Q: What does MEAM (force field) give for fcc iridium (space group No. 225) ([001], [110] shear strain component = +6.75%)?
A: The ΔE vs. the undeformed cell is 54.45 meV/atom and the τ_shear is 18.21 GPa.

Q: What does PET-OMAD-S (machine-learned potential) give for gamma-TiAl (space group P4/mmm) (-1.5% biaxial strain in the (001) plane)?
A: The ΔE vs. the undeformed cell is 3.422 meV/atom and the average in-plane stress (tensile positive) is -2.470 GPa.

Q: What does revTPSS give for GaAl2N3 (space group No. 139) (+3% [100] uniaxial strain)?
A: The ΔE vs. the undeformed cell is 10.69 meV/atom and the tension-positive uniaxial stress is 12.86 GPa.

Q: What does PBE+D3(BJ) give for tetragonal SiS2 (space group I-42d) (-1.5% biaxial strain in the (001) plane)?
A: The ΔE vs. the undeformed cell is 0.711 meV/atom and the average in-plane stress (tensile positive) is -0.370 GPa.

Q: What does PET-OMat-S (machine-learned potential) give for Au (space group Fm-3m) (-2% biaxial strain in the (001) plane)?
A: The ΔE vs. the undeformed cell is 0.709 meV/atom and the average in-plane stress (tensile positive) is -0.337 GPa.

Q: What does r2SCAN give for cubic gallium arsenide ((001) in-plane biaxial strain of +1.2%)?
A: The ΔE vs. the undeformed cell is 2.444 meV/atom and the average in-plane stress (tensile positive) is 1.435 GPa.

Q: What does MACE-MPA-0+D3(BJ) (machine-learned potential) give for YSeH (space group P-6m2) (+1.6% uniaxial strain along [11-20])?
A: The ΔE vs. the undeformed cell is 2.076 meV/atom and the tension-positive uniaxial stress is 2.504 GPa.

Q: What does PET-OMat-S (machine-learned potential) give for BN (boron nitride) (space group No. 216) (+1.2% [110] uniaxial strain)?
A: The ΔE vs. the undeformed cell is 1.944 meV/atom and the tension-positive uniaxial stress is 9.191 GPa.

Task: estimate the LDA result for GaAlBAs3 (space group No. 156) ((11-20) in-plane biaxial strain of +3%).
Answer: ΔE vs. the undeformed cell 20.32 meV/atom and average in-plane stress (tensile positive) 5.316 GPa

Task: estimate the PBEsol result for blue gold (AuIn2) (under biaxial strain of -3% in the (001) plane, other dimensions fixed) (remark: doubtful).
Answer: ΔE vs. the undeformed cell 21.41 meV/atom

Task: estimate the PBE result for rhombohedral potassium niobate (space group No. 160) (-0.5% [0001] uniaxial strain).
Answer: ΔE vs. the undeformed cell 0.288 meV/atom and tension-positive uniaxial stress -0.975 GPa

Q: What does PET-OMAD-S (machine-learned potential) give for Ga2AlN3 (space group No. 156) ((0001) in-plane biaxial strain of -1%)?
A: The ΔE vs. the undeformed cell is 3.049 meV/atom and the average in-plane stress (tensile positive) is -4.478 GPa.

Task: estimate the Tersoff (force field) result for ZnO (zinc oxide) (space group No. 216) (-3% [111] uniaxial strain).
Answer: ΔE vs. the undeformed cell 4.947 meV/atom and tension-positive uniaxial stress -4.410 GPa

Task: estimate the PBEsol result for ZnTe (space group F-43m) (+1% biaxial strain in the (111) plane, other dimensions held).
Answer: ΔE vs. the undeformed cell 1.098 meV/atom

Task: estimate the r2SCAN result for SiGe (space group No. 187) ((10-10) in-plane biaxial strain of -3.6%).
Answer: ΔE vs. the undeformed cell 38.29 meV/atom and average in-plane stress (tensile positive) -8.166 GPa

Q: What does PET-OMat-S (machine-learned potential) give for NaCl-type barium sulfide ((111) in-plane biaxial strain of -0.75%)?
A: The ΔE vs. the undeformed cell is 0.814 meV/atom and the average in-plane stress (tensile positive) is -0.522 GPa.

Task: estimate the SevenNet-l3i5 (machine-learned potential) result for zincblende zinc sulphide (under biaxial strain of +2.4% in the (001) plane, other dimensions fixed).
Answer: ΔE vs. the undeformed cell 10.47 meV/atom and average in-plane stress (tensile positive) 3.288 GPa

Task: estimate the PET-MAD-S 1.6 (machine-learned potential) result for Ti (titanium) (space group No. 191) ([11-20], [0001] shear strain component = +2.25%).
Answer: ΔE vs. the undeformed cell 1.469 meV/atom and τ_shear 1.167 GPa

Task: estimate the LAK result for zinc-blende GaSb (space group F-43m) (-3% uniaxial strain along [001], other dimensions held).
Answer: ΔE vs. the undeformed cell 8.038 meV/atom and tension-positive uniaxial stress -2.793 GPa

Q: What does PBEsol give for rutile tin dioxide (space group No. 136) (under biaxial strain of +4.5% in the (001) plane, other dimensions fixed)?
A: The ΔE vs. the undeformed cell is 49.20 meV/atom and the average in-plane stress (tensile positive) is 12.92 GPa.

Task: estimate the PET-OMAD-S (machine-learned potential) result for zincblende cadmium telluride ((001) in-plane biaxial strain of -1.2%).
Answer: ΔE vs. the undeformed cell 1.256 meV/atom and average in-plane stress (tensile positive) -0.484 GPa

Task: estimate the PBE result for O3-NaRhO2 ((0001) in-plane biaxial strain of +1%).
Answer: ΔE vs. the undeformed cell 1.798 meV/atom and average in-plane stress (tensile positive) 2.831 GPa

Q: What does EDIP (force field) give for 2H-silicon carbide (space group No. 186) ([0001], [11-20] shear strain component = +2.25%)?
A: The ΔE vs. the undeformed cell is 2.326 meV/atom and the τ_shear is 3.179 GPa.

Task: estimate the PBE result for cubic lithium antimonide (-0.8% [110] uniaxial strain).
Answer: ΔE vs. the undeformed cell 0.213 meV/atom and tension-positive uniaxial stress -0.474 GPa